Calculated properties

Calculations on gaseous InI3 (name: indium triiodide) with ωB97M-V without VV10//ωB97X-D3(BJ) yield a magnitude of the dipole moment of 0.01 D.
Calculations on Y3GaC [Pm-3m, cubic] (r²SCAN geometry) with r2SCAN with spin–orbit coupling (remark: its Fermi surface is small, so slight doping could change this greatly) yield a Fermi velocity averaged over the Fermi surface of 2.50 ×10⁵ m/s.
Calculations on a freestanding 0.85 nm thick membrane with (001) surface orientation, made of titanium disilicide (TiSi2) [Fddd, orthorhombic] (cell axes a, b, c in order of increasing length, atomic layers: 4, temperature: 300 K, transport direction: [1-10], projection: atomic spheres) with DFT-r2SCAN yield a fraction of the ballistic conductance carried by layer 1 from the top (Ti/Si) of 32.1 % and a fraction of the ballistic conductance carried by layer 2 from the top (Ti/Si) of 17.9 %.
With DFT-PBEsol, we obtain for a single Sb adatom on Ru(0001) (remark: not checked against measurements) an E_ads (vs. isolated atom, negative = bound) of -4.911 eV.
With LAK ΔSCF on r2SCAN geometries, we obtain for an In atom (with a share of the trapped electrons; neighbours O at 2.09, 2.13, 2.21 and 2.22 Å; nearest metal In at 2.84 Å; 2.54 Å from the defect) at interstitial H (charge -1; as a hydroxyl; nearest metals Ga at 2.4 Å, In at 2.5 Å, In at 2.6 Å, Zn at 2.7 Å and In at 3.0 Å) in In-Ga-Zn oxide (amorphous, 2:1:1 metal atomic ratio) (remark: not checked against measurements; a learned potential made the glass; it may ionize in a larger cell; metals trap two of the electrons, and in HSE06 such forms are almost never as stable as charge +1; without the cell's charged background, about 0.2 eV higher per unit of positive charge) an In 3d binding energy relative to the average for indium in the defect-free film of -0.15 eV.
Calculations on single Ti atom on suspended graphene with one C vacancy and N substituted at all 3 rim sites (at the relaxed adatom position) with r2SCAN+rVV10 yield a QTAIM charge of Ti of 1.42 e and a shortest titanium–nitrogen distance of 1.93 angstrom.
Calculations on an isolated pair of neutral Ne and Br atoms (lowest electronic state found, relative to the separate atoms) with scalar-relativistic Hartree-Fock (remark: not checked against measurements) yield a two-body interaction energy at 0.45 Å separation of 975.2 eV, a two-body interaction energy at 0.5 Å separation of 726.9 eV, a two-body interaction energy at 0.6 Å separation of 428.3 eV, a two-body interaction energy at 0.7 Å separation of 254.5 eV, a two-body interaction energy at 0.8 Å separation of 150.5 eV and a two-body interaction energy at 0.9 Å separation of 90.88 eV.
Calculations on the gas-phase dissociation Al(tBu)3⁺ → Al(tBu)2⁺ + tBu with ωB97M-V//ωB97X-D3(BJ) (remark: not checked against measurements) yield a dissociation energy at 0 K of 1.20 eV.